| Crystal | Space group | Theory | Result |
|---|---|---|---|
| ScWO4Cl | P4/nmm | G0W0@r2SCAN | minimum direct gap from r²SCAN-based G₀W₀ 6.30 eV; G₀W₀/r²SCAN gap difference Eg(direct) − Eg(fundamental) 0.00 eV |
| InSb₃₁O₄₈ | P1 | r2SCANh | theoretical energy gap 3.0 eV |